Relaxed structures from a DFT study of these cases:
- a Si dangling bond (backed by two O and one Si) with added S near the interface of SiO2 on Si0.75Ge0.25(110) strained to Si
- a Si dangling bond (backed by two O and one Si) near the interface of SiO2 on Si0.75Ge0.25(110) strained to Si

They can include metastable forms and reference structures, such as a clean host or a free molecule. Learned potentials proposed many of the starting structures, and made any amorphous part.

A periodic cell (Ge24H5O73SSi128, net moment 1 μB), relaxed in r2SCAN:
231
Lattice="10.8886 0 0 0 11.5491 0 -0.1192 0.8476 31.2664" pbc="T T T"
Si 1.498 4.094 0.537
Si 1.491 0.324 0.609
Si 7.933 2.16 0.627
Si 7.964 6.079 0.634
Si 1.458 7.901 0.643
Si 2.853 6.033 0.678
Si 2.723 9.882 0.695
Si 6.628 0.217 0.85
Si 2.896 2.205 0.764
Si 6.683 4.134 0.833
Si 6.71 8.038 0.836
Si 8.073 9.94 0.8
Si 0.003 0.305 2.498
Si 9.492 2.203 2.45
Si 0.015 4.121 2.45
Si 9.494 6.028 2.462
Ge 0.016 7.953 2.566
Si 9.539 9.926 2.613
Si 4.022 6.051 2.71
Si 3.984 9.908 2.685
Si 5.343 0.251 2.778
Si 4.04 2.185 2.78
Ge 5.398 4.125 2.804
Ge 5.391 7.998 2.787
Si 1.236 0.274 4.535
Si 8.157 2.196 4.459
Si 1.282 4.162 4.483
Si 8.197 6.047 4.488
Si 6.781 0.292 4.612
Ge 2.611 2.202 4.639
Si 2.665 6.049 4.602
Si 1.297 7.947 4.605
Ge 2.643 9.905 4.629
Ge 8.181 9.906 4.592
Si 6.852 4.133 4.652
Si 6.819 7.95 4.664
Si 10.848 0.248 6.502
Ge 9.463 2.174 6.474
Ge -0.024 4.153 6.487
Si 4.077 6.046 6.503
Si 9.494 6.093 6.458
Si 10.86 7.984 6.544
Si 5.456 0.262 6.557
Ge 4.073 2.213 6.583
Si 5.469 4.148 6.551
Si 5.43 7.975 6.565
Si 4.078 9.904 6.557
Si 9.508 9.894 6.567
Ge 8.124 6.067 8.416
Ge 1.339 0.275 8.466
Si 6.789 0.271 8.488
Si 2.699 2.226 8.522
Si 8.126 2.193 8.466
Si 1.33 4.112 8.473
Si 6.775 4.107 8.488
Ge 2.714 6.053 8.471
Si 1.336 8.002 8.471
Si 6.747 8.011 8.518
Si 2.734 9.881 8.496
Si 8.144 9.902 8.483
Si 9.485 2.194 10.396
Si -0.013 4.09 10.406
Si 4.077 6.089 10.426
Ge 9.543 6.069 10.39
Si 0.019 8.025 10.429
Si 9.512 9.906 10.394
Si -0.034 11.825 10.438
Ge 5.406 11.823 10.447
Si 4.011 2.209 10.454
Ge 5.418 4.128 10.455
Si 5.426 7.992 10.472
Si 4.036 9.872 10.462
Si 8.131 2.199 12.331
Si 1.323 4.108 12.345
Si 2.686 2.195 12.384
Si 6.777 4.104 12.416
Ge 2.684 6.067 12.355
Ge 8.13 6.062 12.37
Si 1.322 8.026 12.4
Si 6.737 7.998 12.43
Si 2.719 9.908 12.419
Ge 8.152 9.907 12.355
Si 1.351 11.813 12.358
Si 6.769 11.843 12.412
Si 4.059 2.181 14.296
Ge 9.532 2.223 14.255
Si 5.431 4.08 14.348
Si 0.006 4.165 14.284
Ge 4.092 6.076 14.346
Si 9.532 6.075 14.284
Si -0.025 7.987 14.344
Si 9.49 9.87 14.32
Ge 0.022 11.781 14.346
Si 5.43 8.036 14.403
Si 4.04 9.927 14.395
Si 5.428 11.839 14.355
Si 2.742 2.183 16.224
Si 1.433 4.116 16.153
Ge 8.107 6.068 16.183
Si 8.096 9.914 16.191
Ge 8.244 2.199 16.29
Si 6.775 4.095 16.272
Si 2.707 6.053 16.286
Si 1.352 11.842 16.343
Si 6.788 11.846 16.287
Ge 1.268 7.99 16.385
Si 6.713 8.025 16.39
Si 2.707 9.914 16.379
Si 0.192 4.192 18.094
Si 9.509 5.922 18.073
Si 9.352 10.024 18.132
Si 4.066 2.206 18.157
Si 9.692 2.305 18.23
Si 5.45 4.088 18.22
Si 4.07 5.988 18.193
Si 5.428 11.856 18.217
Si -0.009 11.782 18.294
Si 5.309 7.954 18.376
Si 10.55 7.996 18.398
Si 4.044 9.997 18.351
H 3.158 2.192 19.345
O 8.489 5.419 19.263
O 8.222 10.372 19.27
O 8.635 2.695 19.438
O 1.075 4.351 19.492
O 6.342 3.992 19.614
O 3.182 5.941 19.578
O 3.239 10.389 19.748
O 0.854 11.461 19.66
O 6.187 11.88 19.685
O 6.07 7.662 19.829
Si 7.924 4.069 19.943
Si 1.991 5.291 20.442
Si 7.29 10.959 20.437
Si 0.537 7.917 20.568
Si 1.887 10.647 20.608
S 9.42 8.145 20.737
O 1.163 6.52 21.09
O 1.42 9.166 21.069
Si 6.083 8.216 21.346
O 6.627 9.741 21.277
O 8.248 4.168 21.499
O 8.061 11.912 21.489
O 2.556 4.41 21.653
O 4.596 8.274 22.009
O 2.005 11.494 21.967
O 6.91 7.236 22.366
O 5.005 4.001 22.606
O 3.208 2.069 22.672
Si 3.421 3.667 22.765
Si 7.732 0.842 22.998
O 6.645 2.026 23.034
Si 8.735 4.615 22.954
O 9.164 6.178 23.062
Si 2.133 0.984 23.197
O 9.996 3.734 23.421
Si 8.064 7.285 23.52
O 0.766 1.735 23.637
Si 6.122 3.42 23.639
Si 4.418 8.365 23.618
O 9.095 1.271 23.723
O 8.386 8.873 23.717
O 7.051 11.188 23.798
O 7.41 4.369 23.871
O 3.146 9.263 24.006
Si 10.246 2.308 24.154
O 4.13 6.88 24.224
O 2.967 4.078 24.275
O 5.771 8.994 24.269
Si 7.202 9.738 24.443
O 2.672 11.761 24.516
H 0.311 9.226 24.863
O 0.744 10.082 24.879
Si 2.346 10.251 25.008
O 5.363 3.278 25.075
O 7.788 6.852 25.082
Si 3.914 3.814 25.574
O 10.126 2.547 25.762
Si 3.618 6.71 25.756
O 2.012 6.966 25.858
O 7.546 9.95 26.009
O 10.287 7.162 26.107
O 9.078 4.89 26.341
O 4.015 5.248 26.329
Si 8.807 6.483 26.289
H 6.61 0.733 26.515
O 3.264 2.696 26.525
O 2.835 10.005 26.539
O 4.378 7.855 26.594
Si 9.466 3.44 26.941
Si 0.799 7.036 26.922
Si 6.726 10.919 27.032
Si 4.05 9.269 27.312
O 5.273 10.29 27.259
O 8.129 2.8 27.611
O 8.158 7.049 27.653
O 1.377 1.31 27.785
Si 2.65 2.286 27.947
O 0.866 5.754 27.878
O 0.987 8.302 27.895
O 10.478 3.573 28.204
O 7.462 10.924 28.473
O 9.863 12.047 28.544
O 2.173 3.631 28.722
O 9.664 9.447 28.711
O 3.739 1.489 28.847
Si 0.786 4.46 28.818
O 7.387 4.954 28.922
O 3.821 8.854 28.865
Si 7.457 3.354 28.979
Si 7.432 6.553 28.999
Si 0.537 12.132 28.954
O 5.933 2.843 29.068
O 5.924 7.146 29.086
Si 0.338 9.19 29.058
O 1.101 10.62 29.126
Si 8.926 10.838 29.096
Si 4.803 2.07 29.914
Si 4.761 7.976 29.857
O 8.309 2.909 30.3
O 8.322 6.982 30.299
O 0.663 1.341 30.384
O 0.539 4.868 30.366
O 0.46 8.522 30.524
O 3.796 6.958 30.67
O 8.873 10.928 30.706
O 5.516 0.91 30.784
H 3.552 10.748 30.826
O 4.003 3.061 30.913
O 5.506 9.002 30.86
H 5.592 5.029 30.981

A periodic cell (Ge24H5O73SSi128, charge +1), relaxed in r2SCAN:
231
Lattice="10.8886 0 0 0 11.5491 0 -0.1192 0.8476 31.2664" pbc="T T T"
Si 1.497 4.096 0.526
Si 1.491 0.328 0.596
Si 7.932 2.161 0.617
Si 7.964 6.082 0.626
Si 1.456 7.904 0.631
Si 2.854 6.034 0.668
Si 2.722 9.884 0.684
Si 6.625 0.221 0.844
Si 2.898 2.208 0.754
Si 6.681 4.138 0.824
Si 6.707 8.043 0.828
Si 8.073 9.944 0.789
Si 9.49 2.207 2.442
Si 0.015 4.122 2.442
Si 0.004 0.306 2.489
Si 9.492 6.033 2.456
Ge 0.016 7.954 2.557
Si 9.537 9.93 2.605
Si 4.019 6.056 2.703
Si 3.98 9.914 2.676
Si 5.34 0.253 2.774
Si 4.037 2.192 2.774
Ge 5.4 4.127 2.796
Ge 5.391 7.999 2.782
Si 8.156 2.196 4.449
Si 1.233 0.28 4.525
Si 1.278 4.169 4.474
Si 8.198 6.048 4.48
Si 6.777 0.297 4.606
Ge 2.61 2.203 4.634
Si 6.849 4.139 4.648
Si 2.666 6.05 4.596
Si 1.294 7.952 4.595
Ge 2.643 9.903 4.624
Ge 8.182 9.907 4.584
Si 6.814 7.956 4.661
Si 10.849 0.245 6.497
Ge 9.459 2.18 6.465
Si 5.468 4.148 6.548
Ge -0.023 4.151 6.483
Si 4.072 6.052 6.5
Si 9.492 6.099 6.45
Si 10.862 7.982 6.538
Si 5.456 0.262 6.553
Ge 4.069 2.219 6.578
Si 5.43 7.975 6.565
Si 4.073 9.911 6.553
Si 9.504 9.897 6.561
Ge 8.129 6.063 8.413
Ge 1.332 0.283 8.464
Si 6.786 0.275 8.484
Si 2.701 2.224 8.521
Si 8.13 2.19 8.464
Si 1.325 4.117 8.473
Si 6.774 4.112 8.485
Ge 2.713 6.052 8.471
Si 1.331 8.007 8.466
Si 6.744 8.016 8.516
Si 2.732 9.879 8.495
Si 8.145 9.901 8.481
Si 9.48 2.199 10.398
Si -0.011 4.086 10.409
Si 4.074 6.093 10.426
Ge 9.542 6.073 10.39
Si 0.021 8.024 10.429
Si 9.507 9.909 10.395
Si -0.034 11.821 10.444
Ge 5.409 11.819 10.447
Si 4.01 2.211 10.454
Ge 5.422 4.124 10.457
Si 5.427 7.988 10.475
Si 4.032 9.877 10.46
Si 8.13 2.195 12.336
Si 1.323 4.106 12.35
Si 2.691 2.189 12.387
Si 6.773 4.112 12.422
Ge 2.686 6.06 12.36
Ge 8.134 6.059 12.373
Si 1.324 8.027 12.396
Si 6.736 8 12.432
Si 2.723 9.901 12.423
Ge 8.152 9.903 12.358
Si 1.35 11.815 12.364
Si 6.766 11.844 12.415
Si 4.061 2.18 14.3
Ge 9.529 2.221 14.26
Si 0.008 4.159 14.291
Si 9.535 6.075 14.285
Si -0.012 7.98 14.349
Si 9.49 9.864 14.322
Si 5.431 4.076 14.36
Ge 4.087 6.079 14.353
Si 5.434 8.028 14.412
Si 4.044 9.924 14.396
Ge 0.024 11.772 14.356
Si 5.43 11.832 14.362
Si 2.744 2.176 16.229
Si 1.431 4.11 16.162
Ge 8.114 6.062 16.183
Si 8.101 9.907 16.197
Ge 8.245 2.19 16.296
Si 6.775 4.095 16.281
Si 2.705 6.045 16.298
Si 1.357 11.835 16.349
Si 6.786 11.84 16.295
Ge 1.263 7.984 16.39
Si 6.716 8.02 16.399
Si 2.709 9.896 16.378
Si 0.196 4.185 18.109
Si 9.509 5.913 18.078
Si 9.351 10.02 18.144
Si 4.064 2.2 18.164
Si 9.692 2.297 18.237
Si 5.449 4.08 18.235
Si 4.07 5.985 18.205
Si 5.423 11.848 18.227
Si -0.001 11.771 18.303
Si 5.314 7.948 18.385
Si 10.537 7.983 18.446
Si 4.041 9.986 18.358
O 8.472 5.402 19.246
H 3.148 2.183 19.345
O 8.212 10.377 19.266
O 8.63 2.682 19.437
O 1.074 4.354 19.504
O 6.338 3.975 19.626
O 3.174 5.945 19.581
O 3.228 10.364 19.749
O 0.86 11.46 19.668
O 6.182 11.879 19.691
O 6.078 7.66 19.831
Si 7.922 4.057 19.95
Si 7.288 10.96 20.444
Si 1.994 5.29 20.459
Si 0.547 7.912 20.586
Si 1.887 10.643 20.624
S 9.419 8.129 20.694
O 1.169 6.517 21.116
O 1.403 9.172 21.099
O 6.628 9.74 21.277
Si 6.088 8.214 21.351
O 8.268 4.169 21.497
O 8.065 11.915 21.486
O 2.571 4.402 21.654
O 4.598 8.269 22.007
O 2.022 11.503 21.968
O 6.917 7.234 22.364
O 5.021 4.008 22.609
O 3.23 2.069 22.68
Si 3.439 3.668 22.772
Si 7.744 0.847 22.998
O 6.658 2.032 23.034
Si 8.751 4.621 22.955
O 9.175 6.187 23.054
Si 2.149 0.99 23.203
O 10.013 3.742 23.421
Si 8.071 7.287 23.52
O 0.782 1.743 23.635
Si 6.136 3.425 23.643
Si 4.421 8.366 23.617
O 9.113 1.277 23.711
O 8.392 8.876 23.713
O 7.064 11.192 23.797
O 7.426 4.374 23.869
O 3.149 9.263 24.003
Si 10.26 2.313 24.15
O 4.137 6.881 24.225
O 2.981 4.082 24.279
O 5.776 8.999 24.259
Si 7.207 9.741 24.441
O 2.681 11.761 24.52
H 0.308 9.234 24.854
O 0.746 10.088 24.871
Si 2.348 10.251 25.006
O 5.379 3.284 25.079
O 7.794 6.853 25.079
Si 3.928 3.819 25.578
O 10.133 2.547 25.759
Si 3.627 6.711 25.758
O 2.021 6.966 25.86
O 7.543 9.949 26.009
O 10.293 7.163 26.102
O 9.084 4.892 26.338
O 4.027 5.252 26.334
Si 8.814 6.484 26.284
H 6.61 0.737 26.508
O 3.276 2.7 26.527
O 2.832 10.001 26.538
O 4.387 7.86 26.594
Si 9.471 3.44 26.935
Si 0.804 7.037 26.918
Si 6.723 10.923 27.027
Si 4.05 9.272 27.308
O 5.269 10.3 27.262
O 8.132 2.803 27.605
O 8.165 7.049 27.65
O 1.381 1.311 27.779
Si 2.653 2.288 27.943
O 0.868 5.758 27.879
O 0.987 8.304 27.892
O 10.48 3.571 28.202
O 7.459 10.931 28.47
O 9.864 12.051 28.536
O 2.174 3.63 28.724
O 9.661 9.45 28.711
Si 0.787 4.46 28.811
O 3.736 1.489 28.85
O 7.389 4.956 28.931
O 3.819 8.856 28.863
Si 0.538 12.134 28.944
Si 7.461 3.356 28.971
Si 7.436 6.556 28.992
O 5.937 2.842 29.068
O 5.928 7.149 29.085
Si 0.336 9.193 29.05
O 1.099 10.622 29.129
Si 8.924 10.844 29.087
Si 4.762 7.978 29.848
Si 4.805 2.071 29.908
O 8.311 2.91 30.297
O 8.323 6.989 30.296
O 0.661 1.345 30.377
O 0.537 4.866 30.363
O 0.457 8.522 30.52
O 3.798 6.959 30.667
O 8.871 10.939 30.7
O 5.513 0.91 30.784
H 3.558 10.753 30.82
O 4.011 3.064 30.915
O 5.501 9.003 30.859
H 5.586 5.031 30.977

A periodic cell (Ge24H5O73SSi128, net moment 1 μB), relaxed in r2SCAN:
231
Lattice="10.8886 0 0 0 11.5491 0 -0.1192 0.8476 31.2664" pbc="T T T"
Si 1.501 4.076 0.545
Si 7.987 6.086 0.536
Si 1.496 0.325 0.604
Si 7.951 2.159 0.607
Si 1.461 7.895 0.634
Si 2.856 6.016 0.669
Si 2.726 9.877 0.673
Si 6.646 0.217 0.846
Si 2.917 2.197 0.759
Si 6.706 4.141 0.79
Si 6.706 8.031 0.777
Si 8.081 9.931 0.787
Si 9.502 2.198 2.44
Si 0.02 4.117 2.449
Si 9.494 6.028 2.415
Si 0.012 0.295 2.494
Ge 0.03 7.941 2.566
Si 9.545 9.915 2.607
Si 4.026 6.05 2.702
Si 3.994 9.904 2.663
Si 5.357 0.244 2.773
Si 4.062 2.187 2.772
Ge 5.423 4.129 2.771
Ge 5.408 7.987 2.752
Si 8.165 2.19 4.445
Si 1.249 0.271 4.525
Si 1.288 4.164 4.477
Si 8.211 6.043 4.457
Si 6.79 0.288 4.607
Ge 2.625 2.199 4.628
Si 6.861 4.135 4.634
Si 2.679 6.044 4.599
Si 1.305 7.944 4.606
Si 6.825 7.947 4.643
Ge 2.66 9.895 4.616
Ge 8.194 9.898 4.588
Si 9.5 6.094 6.441
Si 10.863 0.242 6.494
Ge 9.47 2.174 6.461
Ge -0.013 4.148 6.481
Si 5.48 4.144 6.537
Si 4.085 6.046 6.501
Si -0.015 7.977 6.548
Si 5.466 0.255 6.551
Ge 4.081 2.212 6.577
Si 5.444 7.969 6.552
Si 4.084 9.901 6.552
Si 9.517 9.892 6.569
Ge 8.138 6.062 8.409
Ge 1.346 0.275 8.461
Si 6.795 0.271 8.482
Si 2.711 2.221 8.52
Si 8.137 2.188 8.455
Si 1.335 4.115 8.47
Si 6.782 4.109 8.477
Ge 2.725 6.05 8.472
Si 1.338 8.002 8.486
Si 6.756 8.013 8.509
Si 2.744 9.874 8.495
Si 8.158 9.898 8.49
Si 9.49 2.196 10.387
Si -0.004 4.089 10.402
Ge 5.431 4.128 10.447
Si 4.083 6.096 10.43
Ge 9.545 6.073 10.4
Si 9.515 9.907 10.415
Si -0.026 11.821 10.434
Ge 5.417 11.816 10.441
Si 4.018 2.212 10.456
Si 0.028 8.021 10.45
Si 5.441 7.99 10.467
Si 4.037 9.872 10.469
Si 8.138 2.199 12.321
Si 1.332 4.119 12.34
Si 2.692 2.192 12.388
Si 6.782 4.112 12.411
Ge 2.697 6.072 12.361
Ge 8.144 6.064 12.392
Si 1.317 8.029 12.437
Si 6.741 8.004 12.432
Si 2.722 9.903 12.43
Ge 8.167 9.901 12.389
Si 1.353 11.814 12.354
Si 6.774 11.845 12.406
Ge 9.549 2.239 14.234
Si 4.06 2.184 14.302
Si 5.429 4.085 14.333
Si 0.023 4.176 14.28
Si 9.536 6.089 14.324
Ge 0.025 11.781 14.341
Si 5.427 11.829 14.337
Ge 4.087 6.085 14.367
Si -0.002 7.99 14.404
Si 5.432 8.038 14.399
Si 4.027 9.927 14.418
Si 9.495 9.869 14.375
Si 2.752 2.182 16.24
Si 1.442 4.125 16.151
Si 6.771 4.102 16.247
Ge 8.098 6.071 16.224
Si 6.828 11.86 16.224
Ge 8.259 2.214 16.257
Si 2.706 6.066 16.308
Si 8.105 9.904 16.264
Si 1.347 11.851 16.332
Si 6.69 8.033 16.393
Si 2.716 9.93 16.424
Ge 1.254 7.998 16.489
Si 0.183 4.188 18.081
Si 9.498 5.931 18.126
Si 4.106 2.205 18.158
Si 9.687 2.305 18.205
Si 5.444 4.115 18.188
Si 4.05 6.005 18.228
Si 9.377 9.968 18.223
Si 5.541 11.896 18.165
Si -0.019 11.773 18.274
Si 5.296 7.979 18.392
Si 10.604 7.965 18.443
Si 4.116 10.079 18.367
H 3.216 2.17 19.355
O 8.623 2.709 19.389
O 8.56 5.439 19.383
O 1.082 4.305 19.461
O 8.402 10.196 19.517
O 6.45 11.928 19.532
O 6.354 4.039 19.555
O 3.176 5.89 19.61
O 0.919 11.491 19.588
O 3.397 10.656 19.743
O 6.143 7.702 19.777
Si 7.919 4.062 19.962
Si 1.948 5.262 20.451
Si 1.964 10.662 20.52
Si 7.349 10.957 20.478
O 1.682 9.08 20.637
Si 0.498 7.959 20.696
O 1.071 6.479 21.027
O 6.451 9.838 21.209
Si 6.159 8.245 21.315
O 8.134 4.035 21.521
O 8.031 11.885 21.599
O 2.463 4.386 21.685
O 1.916 11.391 21.948
O 4.681 8.115 21.995
S 10.089 8.743 22.099
O 7.191 7.405 22.203
O 4.904 3.959 22.598
O 3.074 2.023 22.662
Si 3.328 3.617 22.786
O 9.236 6.075 22.837
Si 8.655 4.596 22.942
O 6.638 2.088 23.004
Si 7.618 0.821 23.093
Si 2.032 0.898 23.177
Si 8.492 7.533 23.245
O 9.84 3.608 23.432
O 0.64 1.609 23.61
Si 6.069 3.452 23.622
Si 4.387 8.284 23.578
O 8.232 9.123 23.768
O 8.968 1.153 23.903
O 7.305 4.46 23.856
O 3.06 9.156 23.858
O 6.753 11.273 23.871
Si 10.147 2.215 24.183
O 4.135 6.815 24.238
H 0.279 9.484 24.167
O 2.911 4.022 24.31
O 5.628 8.999 24.316
Si 7.01 9.811 24.504
O 2.592 11.645 24.466
O 8.168 6.978 24.835
Si 2.3 10.11 24.932
O 0.721 9.794 24.972
O 5.329 3.243 25.061
Si 3.896 3.782 25.585
O 10.157 2.518 25.787
Si 3.688 6.681 25.79
O 2.102 6.971 25.939
O 7.353 10.038 26.072
Si 8.885 6.498 26.17
O 10.39 7.094 26.214
O 9.059 4.879 26.262
O 4.05 5.205 26.349
O 2.854 9.9 26.449
O 3.257 2.675 26.558
O 4.483 7.826 26.609
H 6.43 0.814 26.683
Si 9.479 3.465 26.907
Si 0.891 7.051 26.993
Si 6.597 10.983 27.139
Si 4.031 9.216 27.312
O 8.083 7.012 27.501
O 5.171 10.325 27.455
O 8.159 2.804 27.603
O 1.374 1.293 27.813
Si 2.649 2.264 27.975
O 1.028 5.803 28
O 1.024 8.336 27.952
O 10.492 3.654 28.168
O 7.428 10.963 28.536
O 9.847 12.06 28.553
O 9.645 9.455 28.712
O 2.172 3.588 28.785
Si 0.814 4.469 28.841
O 3.745 1.47 28.872
O 7.4 4.951 28.918
Si 7.434 6.553 28.893
O 3.742 8.745 28.853
Si 7.479 3.354 28.96
Si 0.515 12.139 28.975
O 5.957 2.828 29.074
O 5.92 7.122 29.059
Si 0.315 9.2 29.081
Si 8.91 10.849 29.096
O 1.073 10.632 29.193
Si 4.747 7.931 29.827
Si 4.823 2.061 29.913
O 8.328 7.007 30.201
O 8.331 2.909 30.29
O 0.636 1.362 30.404
O 0.518 4.823 30.402
O 0.409 8.53 30.558
O 3.829 6.907 30.696
O 8.901 10.932 30.716
O 5.527 0.9 30.794
O 5.486 8.985 30.82
H 3.562 10.745 30.81
O 4.034 3.055 30.926
H 5.599 5.002 30.955

A periodic cell (Ge24H5O73SSi128, charge +1), relaxed in r2SCAN:
231
Lattice="10.8886 0 0 0 11.5491 0 -0.1192 0.8476 31.2664" pbc="T T T"
Si 1.509 4.105 0.547
Si 1.49 0.326 0.615
Si 7.93 2.164 0.635
Si 7.967 6.076 0.625
Si 2.862 6.046 0.674
Si 1.461 7.904 0.656
Si 2.724 9.885 0.701
Si 2.896 2.207 0.771
Si 6.679 4.136 0.835
Si 6.717 8.035 0.842
Si 8.079 9.934 0.808
Si 6.639 0.214 0.863
Si 0.004 0.306 2.503
Si 9.496 2.205 2.453
Si 0.019 4.123 2.457
Si 9.494 6.025 2.46
Ge 0.012 7.951 2.569
Si 9.543 9.926 2.62
Si 4.028 6.049 2.708
Si 3.988 9.906 2.689
Si 5.344 0.25 2.785
Si 4.04 2.182 2.787
Ge 5.397 4.123 2.807
Ge 5.394 7.995 2.79
Si 1.236 0.271 4.537
Si 8.157 2.195 4.46
Si 1.282 4.16 4.49
Si 8.195 6.043 4.488
Si 6.781 0.291 4.617
Ge 2.608 2.2 4.643
Si 2.665 6.047 4.598
Si 1.297 7.943 4.602
Ge 2.641 9.902 4.629
Ge 8.178 9.905 4.595
Si 6.852 4.129 4.654
Si 6.821 7.946 4.667
Si 10.842 0.244 6.5
Ge 9.461 2.17 6.475
Ge 10.861 4.15 6.493
Si 4.077 6.041 6.5
Si 9.49 6.086 6.46
Si 10.854 7.979 6.533
Si 5.451 0.259 6.558
Ge 4.069 2.208 6.586
Si 5.464 4.143 6.551
Si 5.428 7.97 6.565
Si 4.078 9.899 6.555
Si 9.504 9.889 6.571
Ge 8.115 6.06 8.418
Ge 1.337 0.266 8.458
Si 6.784 0.267 8.488
Si 2.69 2.22 8.522
Si 8.121 2.189 8.463
Si 1.323 4.106 8.48
Si 6.769 4.099 8.489
Ge 2.707 6.046 8.466
Si 1.332 7.994 8.451
Si 6.741 8.004 8.521
Si 2.729 9.874 8.49
Si 8.135 9.898 8.488
Si 9.482 2.185 10.392
Si -0.021 4.086 10.416
Si 4.068 6.078 10.422
Ge 9.534 6.06 10.394
Si 0.006 8.018 10.394
Si 9.503 9.901 10.401
Si -0.039 11.819 10.425
Ge 5.394 11.817 10.441
Si 3.999 2.203 10.453
Ge 5.408 4.119 10.453
Si 5.415 7.983 10.472
Si 4.029 9.863 10.458
Si 8.12 2.187 12.319
Si 1.312 8.017 12.347
Si 1.344 11.808 12.343
Si 2.677 2.195 12.387
Si 1.307 4.101 12.365
Si 6.77 4.087 12.411
Ge 8.111 6.047 12.375
Ge 2.676 6.057 12.352
Si 6.725 7.986 12.431
Si 2.704 9.901 12.407
Ge 8.134 9.896 12.365
Si 6.753 11.836 12.406
Si 10.823 7.97 14.243
Si 4.051 2.198 14.299
Ge 9.5 2.211 14.256
Si -0.021 4.152 14.31
Ge 4.105 6.049 14.335
Si 9.501 6.058 14.3
Si 9.467 9.87 14.341
Ge -0.006 11.776 14.314
Si 5.403 11.836 14.343
Si 5.453 4.075 14.358
Si 5.427 8.029 14.408
Si 4.032 9.913 14.381
Si 2.719 2.162 16.215
Si 1.373 4.09 16.212
Ge 8.099 6.119 16.229
Ge 1.341 7.879 16.162
Si 8.077 9.937 16.239
Ge 8.201 2.205 16.289
Si 6.758 4.107 16.324
Si 2.759 5.948 16.292
Si 1.355 11.827 16.273
Si 6.719 11.838 16.298
Si 6.687 8.053 16.42
Si 2.695 9.891 16.368
Si 0.06 8.489 18.071
Si 9.432 10.281 18.096
Si 3.994 2.102 18.169
Si 9.651 2.358 18.216
Si 0.168 4.245 18.202
Si 9.3 5.767 18.248
Si 4.106 5.898 18.226
Si 5.364 11.743 18.246
Si 0.062 11.986 18.221
Si 5.406 3.938 18.271
Si 5.271 7.907 18.382
Si 3.918 9.896 18.418
O 8.105 5.009 19.046
H 3.078 2.141 19.35
O 8.579 2.434 19.473
O 8.571 10.351 19.492
O 1.063 4.372 19.588
O 3.235 5.878 19.622
S 9.407 7.5 19.576
O 0.87 11.683 19.627
O 6.31 11.722 19.592
O 6.172 3.604 19.724
O 6.064 7.641 19.816
O 2.978 10.125 19.784
Si 7.763 3.742 19.979
Si 0.632 8.01 20.195
Si 1.997 5.346 20.485
Si 7.412 10.925 20.463
Si 1.681 10.685 20.61
O 1.191 6.7 20.922
O 0.797 9.357 21.058
Si 6.119 8.194 21.333
O 6.753 9.679 21.255
O 8.274 4.069 21.448
O 8.029 11.952 21.537
O 2.46 4.587 21.805
O 4.642 8.279 22.008
O 1.953 11.461 21.976
O 6.973 7.197 22.297
O 3.055 2.127 22.584
O 4.926 3.995 22.625
Si 3.337 3.701 22.813
Si 8.717 4.583 22.906
O 9.179 6.149 22.927
Si 7.666 0.84 23.051
O 6.571 2.019 23.063
Si 2.069 0.992 23.181
O 9.951 3.707 23.438
Si 8.109 7.256 23.472
O 0.679 1.678 23.636
Si 6.069 3.435 23.644
Si 4.459 8.352 23.625
O 8.432 8.85 23.64
O 9.003 1.276 23.814
O 7.362 4.399 23.787
O 7.001 11.136 23.784
O 3.234 9.315 23.997
Si 10.193 2.289 24.194
O 4.108 6.873 24.21
O 2.926 4.029 24.346
O 5.851 8.89 24.262
Si 7.252 9.691 24.42
O 2.686 11.801 24.481
O 0.796 10.09 24.814
H 0.365 9.239 24.914
O 7.86 6.822 25.027
Si 2.391 10.285 24.989
O 5.363 3.315 25.1
Si 3.91 3.815 25.628
O 10.134 2.542 25.795
Si 3.61 6.718 25.755
O 2.007 6.975 25.849
O 7.628 9.912 25.974
O 10.3 7.161 26.126
O 9.086 4.879 26.339
O 4.008 5.265 26.345
Si 8.825 6.472 26.287
O 2.854 10.039 26.524
H 6.736 12.258 26.472
O 3.3 2.689 26.587
O 4.376 7.874 26.569
Si 0.814 7.033 26.937
Si 9.467 3.438 26.97
Si 6.794 10.891 26.987
O 5.315 10.302 27.142
Si 4.08 9.299 27.281
O 8.126 2.799 27.622
O 8.132 7.039 27.625
O 1.371 1.312 27.799
O 0.891 5.743 27.879
O 1.017 8.3 27.904
Si 2.649 2.274 27.992
O 10.474 3.583 28.23
O 7.474 10.866 28.452
O 9.859 12.027 28.545
O 9.683 9.424 28.712
O 2.17 3.622 28.759
Si 0.791 4.463 28.84
O 3.874 8.915 28.841
O 3.723 1.463 28.894
O 7.362 4.952 28.912
Si 7.442 3.353 28.986
Si 7.42 6.551 28.987
Si 0.531 12.125 28.965
O 5.922 2.826 29.069
O 5.919 7.158 29.074
Si 0.356 9.183 29.068
O 1.108 10.618 29.134
Si 8.932 10.809 29.097
Si 4.77 8.005 29.846
Si 4.806 2.057 29.936
O 8.299 2.917 30.305
O 8.316 6.975 30.284
O 0.648 1.335 30.394
O 0.539 4.888 30.38
O 0.472 8.515 30.533
O 3.777 7 30.644
O 8.866 10.907 30.704
O 5.529 0.899 30.799
H 3.555 10.745 30.832
O 4.016 3.057 30.935
O 5.519 9.01 30.863
H 5.585 5.035 30.985
